Calculated properties

crystal & system & functional & normal component of the CuH kinetic energy after 145.28 fs [eV] & normal component of the CuH kinetic energy after 192.39 fs [eV] \\
\hline
initially clean Cu(111) with 1.5 H atoms added per nm² & recoil ejection of CuH from the surface, outward-normal kick to the whole CuH group incl. shared ligands, 9 Cu-Cu and 2 H-Cu bonds to the surface, Cu 0.96 Å below the highest atom, 0.66 nm² cell, 0 K, single trajectory at 4.856 eV recoil & r2SCAN molecular dynamics & 0.49 & 0.33 \\